Within DFT-r2SCAN, LaNb<sub>3</sub>O<sub>9</sub> (space group P2<sub>1</sub>/m) is found to have a r2SCAN band gap before spin-orbit correction of 3.07 eV. Experiment gives LaNb3O9 (perovskite) a band gap of 3.22 eV.
Within DFT-r2SCAN, HgAsBr (space group P21/m) is found to have a r2SCAN band gap before spin-orbit correction of 1.46 eV.
Within DFT-r2SCAN, Fr(NH<sub>3</sub>)NH<sub>2</sub> (space group Pnma) is found to have a r2SCAN band gap before spin-orbit correction of 2.69 eV.
Within DFT-r2SCAN, SrSnS<sub>2</sub> (space group Cm) is found to have a r2SCAN band gap before spin-orbit correction of 0.66 eV.
Within DFT-r2SCAN, C15H19NO5 (space group P-1) is found to have a r2SCAN band gap before spin-orbit correction of 2.48 eV.
CaBiO(CO3)F (space group Pcca) was studied in DFT-r2SCAN, where its r2SCAN band gap before spin-orbit correction equals 2.99 eV.
AgScSi<sub>2</sub>O<sub>6</sub> (space group C2/c) was studied in DFT-r2SCAN, where its r2SCAN band gap before spin-orbit correction equals 3.49 eV.
FrNb(PO<sub>4</sub>)<sub>2</sub> (space group C2/m) was studied in DFT-r2SCAN, where its r2SCAN band gap before spin-orbit correction equals 3.15 eV.
CaBiTaO6 (space group P-31c) was studied in DFT-r2SCAN, where its r2SCAN band gap before spin-orbit correction equals 2.19 eV.
Within DFT-r2SCAN, CsTlAsH (space group P3m1) is found to have a r2SCAN band gap before spin-orbit correction of 1.07 eV.
Within DFT-r2SCAN, Pt<sub>2</sub>In<sub>14</sub>Ga<sub>3</sub>O<sub>8</sub>F<sub>15</sub> (space group R-3) is found to have a r2SCAN band gap before spin-orbit correction of 2.53 eV.
C<sub>6</sub>H<sub>6</sub>N<sub>2</sub>O<sub>4</sub>S (space group P2<sub>1</sub>) was studied in DFT-r2SCAN, where its r2SCAN band gap before spin-orbit correction equals 3.23 eV.
SrLa<sub>2</sub>Te<sub>4</sub> (space group Cmcm) was studied in DFT-r2SCAN, where its r2SCAN band gap before spin-orbit correction equals 1.11 eV.
Within DFT-r2SCAN, Cs<sub>4</sub>RbNaAs<sub>2</sub> (space group P-6m2) is found to have a r2SCAN band gap before spin-orbit correction of 0.21 eV.
NaTlZrCl<sub>6</sub> (space group P-31c) was studied in DFT-r2SCAN, where its r2SCAN band gap before spin-orbit correction equals 3.07 eV.
Ca<sub>2</sub>Mg(BO<sub>3</sub>)<sub>2</sub> (space group C2/m) was studied in DFT-r2SCAN, where its r2SCAN band gap before spin-orbit correction equals 5.06 eV.
Within DFT-r2SCAN, PtSBr<sub>2</sub> (space group P-1) is found to have a r2SCAN band gap before spin-orbit correction of 1.66 eV.
Al2(SeO4)3 (space group R-3) was studied in DFT-r2SCAN, where its r2SCAN band gap before spin-orbit correction equals 4.36 eV.
Mo(PO<sub>4</sub>)<sub>2</sub> (space group P-3m1) was studied in DFT-r2SCAN, where its r2SCAN band gap before spin-orbit correction equals 1.39 eV.
LiTlPbF6 (space group P312) was studied in DFT-r2SCAN, where its r2SCAN band gap before spin-orbit correction equals 3.13 eV.
C<sub>4</sub>H<sub>12</sub>N<sub>6</sub>O<sub>4</sub>S<sub>2</sub> (space group C2/c) was studied in DFT-r2SCAN, where its r2SCAN band gap before spin-orbit correction equals 2.31 eV.
thallium(I) triiodide (space group Pnma) was studied in DFT-r2SCAN, where its r2SCAN band gap before spin-orbit correction equals 1.69 eV.
ZnIn<sub>2</sub>TiO<sub>6</sub> (space group R3) was studied in DFT-r2SCAN, where its r2SCAN band gap before spin-orbit correction equals 2.92 eV.
Y<sub>2</sub>Br<sub>2</sub>Cl (space group C2/m) was studied in DFT-r2SCAN, where its r2SCAN band gap before spin-orbit correction equals 0.87 eV.
RbNaMoO<sub>4</sub> (space group P2<sub>1</sub>/m) was studied in DFT-r2SCAN, where its r2SCAN band gap before spin-orbit correction equals 4.94 eV.
BaPd2Se4 (space group P21/m) was studied in DFT-r2SCAN, where its r2SCAN band gap before spin-orbit correction equals 0.69 eV.
Ag2BAsS4 (space group Pmn21) was studied in DFT-r2SCAN, where its r2SCAN band gap before spin-orbit correction equals 1.33 eV.
C13H8O3S (space group C2/c) was studied in DFT-r2SCAN, where its r2SCAN band gap before spin-orbit correction equals 2.89 eV.
Within DFT-r2SCAN, RbPbScBr<sub>6</sub> (space group P-31c) is found to have a r2SCAN band gap before spin-orbit correction of 3.42 eV.
LaTa<sub>3</sub>O<sub>9</sub> (space group P2<sub>1</sub>/m) was studied in DFT-r2SCAN, where its r2SCAN band gap before spin-orbit correction equals 3.67 eV. As measured, LaTa3O9 (perovskite) has a band gap of 3.87 eV.
Within DFT-r2SCAN, C<sub>26</sub>H<sub>24</sub>Cl<sub>6</sub>N<sub>2</sub>O<sub>2</sub>Pt (space group P-1) is found to have a r2SCAN band gap before spin-orbit correction of 2.14 eV.
Within DFT-r2SCAN, RbKBr<sub>2</sub> (space group R-3m) is found to have a r2SCAN band gap before spin-orbit correction of 5.04 eV.